Computed values

triclinic In5SbPAs3 in P1
functional: PET-MAD-S 1.6 (machine-learned potential)
energy of mixing ΔE_mix (reference states: In5P2As3 and In5Sb2As3, both in space group C2): 5.788 meV atom⁻¹